First-principles data

Formula, Symmetry, Functional, S-wave velocity of the polycrystalline material [km/s], ΘD (elastic) [K]
intermetallic Zr3Ti2Al3, #5, MACE-MPA-0 (machine-learned potential), 3.120, 390.3
SrCaRuH6 (strontium calcium ruthenium hydride), #216, LDA, 3.071, 461.4